Calculated properties

Calculations on near-interfacial V_O defect with one H atom added, a-Al2O3 on a-InGa3Zn2O8 (0.7 angstroms inside the Al2O3 (amorphous) from interface 1) with r²SCAN (remark: one site in one model; a lower structure may be missing; the passivant doesn't stay bonded at the defect; binding against interstitial H probably comes from the glass's unlike sites, not an attraction; includes a wider rearrangement of the stack; not checked against measurements) yield a binding energy of H relative to interstitial H at 4.1 Å into the amorphous Al2O3, positive for bound, E_F at the a-InGa3Zn2O8 midgap of 0.74 eV.